DFT results

With GGA-PBEsol, we obtain for a neutral zirconium-on-aluminum antisite defect (Zr<sub>Al</sub>) in trigonal Zr<sub>2</sub>Pd<sub>4</sub>ZnAl [P-3m1] (supercell size: 72 atoms) a density of states within about 0.4 eV of the Fermi energy of 0.574 states/eV per atom.